Simulation summary

Crystal & Space group & Method & Result \\
\hline
beta-AuSe & C2/m & r²SCAN+rVV10 & stiffness coefficient c46 5.6 GPa \\
Ti2PdN (titanium palladium nitride) & Cmcm & DFT-r2SCAN & absorptive part of the interband relative permittivity at 3 eV 16; absorptive part of the interband relative permittivity at 5 eV 7.8 \\
C19H16BrNO & P21 & r²SCAN+rVV10 & E_f -0.05 eV per atom \\
Y6Au2Al intermetallic & Immm & DFT-r2SCAN & bare conduction-electron plasma energy Ep 1.69 eV; lowest plasmon energy 12.23 eV; plasmonic quality factor −ε1/ε2 at 633 nm 0.37; αs (opaque sample) 42 %; luminous transmittance T_lum for a 10 nm thin film 34 %; hyperbolic window width 0.00 eV \\
Ir2AuGa2 intermetallic & P4/mbm & DFT-r2SCAN & hyperbolic window width 0.00 eV; interband ε2 averaged over 800–2500 nm 37 \\
NbMoMn4 intermetallic & F-43m & DFT-r2SCAN & mean Bader atomic volume of niobium 15.5 Å3; mean Bader atomic volume of molybdenum 18.1 Å3; mean Bader atomic volume of manganese 13.0 Å3 \\
Cu3(PO4)2 & P-1 & DFT-r2SCAN & hull distance 0.0 meV atom⁻¹; cohesive energy 4.84 eV per atom; calculated density 4.44 g/cm^3 \\
Bi3NF6 & Pbcm & DFT-r2SCAN & K/μ 2.04; longitudinal wave speed cL 3.63 km s⁻¹; sound velocity vT (shear mode) 1.97 km s⁻¹; Debye velocity 2.20 km s⁻¹; Debye temperature θD 264 K; theoretical minimum κL 0.68 W/(m·K) \\
PbGa2Cl6 & C2/c & r²SCAN+rVV10 & E_f -1.24 eV per atom \\
TiPd3In2 intermetallic & Cmmm & DFT-r2SCAN & average volume per atom 16.9 Å3/atom \\
CsKNa2Li12Si4O16 & I4/m & DFT-r2SCAN & cesium 5p occupation number per atom 5.9; occupied Cs 5p band center relative to the valence band maximum -6.96 eV; potassium 3p occupation number per atom 5.9; occupied K 3p band center relative to the valence band maximum -11.90 eV; silicon 3p occupation number per atom 0.9; occupied Si 3p band center relative to the valence band maximum -3.42 eV \\
Cs3Sm2DySe6 & C2/m & r²SCAN+rVV10 & splitting of the top two valence bands 0.00 eV \\